First-principles data

Formula; Space group; Case; Theory; Remark; Result
diamond cubic Si; Fd-3m; interstitial Au, net spin 1 μB at charge 0 and 0 μB at charge -1, in a metastable form at charge -1; HSE06; "one charge is never the lowest (negative U); such barriers missed their lab check, and real ones can be far lower"; "E_b,n (classical, CC diagram, q = 0 before capture) 0.00 eV; activation barrier for capture of an electron at charge 0, Marcus model 0.00 eV"
gaseous RuCpMe(CO); -; name: carbonyl(cyclopentadienyl)(methyl)ruthenium; ωB97M-V without VV10//ωB97X-D3(BJ); -; net dipole moment 2.58 D
gas-phase reaction Al(N(CH3)2)2Cl → AlH(N(CH3)2)Cl + CH3NCH2; -; -; CCSD(T)//PBE0-D3(BJ); the same calculation in ωB97M-V missed its lab check on main-group barriers; transition-state enthalpy relative to reactants at 298 K, one step 179.4 kJ mol⁻¹
a free-standing (011) film of 8 cation layers cut from polar orthorhombic (Pca21) HfO2; -; polar axis c, with 1 × (O replaced by N on the positive face and H⁺ added on the negative face) per 37 Å² cell; r2SCAN+rVV10; "not checked against measurements; sensitive to the arrangement of H"; E_vac(P+ face) − E_vac(P− face) 0.29 eV